As_Zn in wurtzite zinc oxide (in the q = +1 charge state) was studied in PBEsol (partly with r²SCAN force constants) + T-matrix (remark: not checked against measurements; the defect's scattering is probably a little low; a charged defect's resonance can depend on the cell's size; rough, as an atom is too loosely held to be harmonic; rough, as it relaxed to another structure than r2SCAN's; that move may be an artifact of one k-point), where its lowest resonant phonon-scattering frequency (sharp or broad, from the scattering phase shifts) equals 0.82 THz.

the gas-phase formation of RuOClF₃ and BCl₂F from RuOF₄ and BCl₃ via ligand exchange was studied in PW6B95-D3(BJ)//ωB97X-D3(BJ) (remark: not checked against measurements; part of the path wasn't followed, so the barrier may be higher), where its activation enthalpy at 298 K (from separated reactants, singlet path) equals 22.7 kJ/mol.

the second transition state in the aqueous cleavage of the Si-O bond of Si(NH2)(OH)2-OSiH3 (a cluster model of silicon oxynitride) by HF2⁻ with NH4⁺ (3 further explicit waters, etchant at 1 mol/L, its parts already together, associative path; at this point: Si-F forms) was studied in B3LYP-D4/C-PCM, where its Si-O distance (bond to the leaving group) equals 1.680 Å, its magnitude of the imaginary frequency equals 104 cm-1, its Si-F distance (forming bond) equals 2.528 Å and its angle between the forming bond and the bond to the leaving group equals 167 degrees.

Cl on O's site next to Ga on Zr's site in monoclinic ZrO2 (space group P21/c) (charge -2, on the O site with 3 Zr at 2.05 to 2.16 Å) was studied in r2SCAN, where its Bader charge of O (one atom 2.2 Å from the defect's centre) equals -1.30 e, its Bader charge of O (one atom 2.5 Å from the defect's centre) equals -1.32 e, its Bader charge of Zr (one atom 2.6 Å from the defect's centre) equals 2.54 e, its Bader charge of O (one atom 2.9 Å from the defect's centre) equals -1.35 e, its Bader charge of O (one atom 3.0 Å from the defect's centre) equals -1.31 e and its Bader charge of O (one atom 3.1 Å from the defect's centre) equals -1.25 e.